{"compound": "BeZnPb2As4", "space_group": "I-42m", "method": "HSE06", "remark": "doubtful: it includes the strain energy of another functional's geometry", "ΔH_f [eV per atom]": -0.1}
{"compound": "Cd3BeS3Te", "space_group": "R3m", "method": "PBEsol", "ΔH_f [eV per atom]": -0.6}
{"compound": "SrMgLa2", "space_group": "Pmm2", "method": "HSE06", "ΔH_f [eV per atom]": 0.0}
{"compound": "Cu3Sn", "space_group": "Pm-3m", "method": "PBEsol", "ΔH_f [eV per atom]": 0.0, "experiment": "Cu3Sn (phase not stated): formation enthalpy = -8 kcal/mol"}
{"compound": "CaMgS2", "space_group": "P4/mmm", "method": "r2SCAN+D4", "ΔH_f [eV per atom]": -2.0}
{"compound": "La2RuCuZn4", "space_group": "Amm2", "method": "PET-MAD-S 1.6 (machine-learned potential)", "ΔH_f [eV per atom]": -0.3}
{"compound": "Sr2AuSb", "space_group": "P4/mmm", "method": "PBEsol", "ΔH_f [eV per atom]": -0.8}
{"compound": "MgMnCo4Au2N2", "space_group": "I4/mmm", "method": "PET-OMat-S (machine-learned potential)", "ΔH_f [eV per atom]": -0.2}
{"compound": "La4Te3SeS3", "space_group": "C2", "method": "r2SCAN", "ΔH_f [eV per atom]": -2.1}
{"compound": "SrLuCuSe3", "space_group": "Cmcm", "method": "PBEsol", "ΔH_f [eV per atom]": -1.5}
{"compound": "Zn2InPN4", "space_group": "Pmn21", "method": "PBEsol", "ΔH_f [eV per atom]": -0.4}
{"compound": "InGaBAs3", "space_group": "Cm", "method": "r2SCAN+rVV10", "remark": "doubtful: it includes the strain energy of another functional's geometry", "ΔH_f [eV per atom]": -0.2}
{"compound": "GaIn2As2Sb", "space_group": "P3m1", "method": "PBEsol", "ΔH_f [eV per atom]": -0.1}
{"compound": "MnPd2Pb", "space_group": "Fm-3m", "method": "optB86b-vdW", "ΔH_f [eV per atom]": -0.1}
{"compound": "Pd6AgAu3Sb2", "space_group": "Cm", "method": "MS-PBEl", "remark": "doubtful: it relaxed to a cell whose proportions differ from the given one's by over 8%", "ΔH_f [eV per atom]": -0.3}
{"compound": "Zr2InAs", "space_group": "R3m", "method": "mBEEF", "ΔH_f [eV per atom]": -0.8}
{"compound": "Al6GaSb3As4", "space_group": "R3m", "method": "rVV10", "ΔH_f [eV per atom]": -0.3}
{"compound": "SrCaMgSe3", "space_group": "C2/c", "method": "r2SCAN", "ΔH_f [eV per atom]": -2.0}
{"compound": "InSiTe3", "space_group": "R-3", "method": "r2SCAN+D3(BJ)", "ΔH_f [eV per atom]": -0.3}
{"compound": "In4AuSb5", "space_group": "I-4", "method": "PET-MAD-S 1.6 (machine-learned potential)", "ΔH_f [eV per atom]": -0.1}
{"compound": "BaCuAgO2", "space_group": "C2/c", "method": "MACE-MPA-0 (machine-learned potential)", "ΔH_f [eV per atom]": -1.3}
{"compound": "HfN", "space_group": "P63/mmc", "method": "SCAN", "ΔH_f [eV per atom]": -1.9, "experiment": "HfN (B1, Fm-3m): formation enthalpy = -88.2 kcal/mol (298 K)"}
{"compound": "ordered Ba0.8Ca0.2Se", "space_group": "R-3m", "method": "PBEsol", "ΔH_f [eV per atom]": -2.0}
{"compound": "MgLu2SnO6", "space_group": "R-3", "method": "SevenNet-0 (machine-learned potential)", "ΔH_f [eV per atom]": -2.8}